DFT results

Q: What does DFT-LDA give for a sheet of Hf3ZrSn4Te16?
A: The avg. NN distance rNN is 2.853 Å, the thickness t measured between outermost atomic centres is 3.550 Å, the lattice constant a is 14.13 Å, the length of lattice vector b is 15.47 Å, the average bond length from Zr to its 6 closest atoms is 2.860 Å and the average bond length from Hf to its 6 closest atoms is 2.838 Å.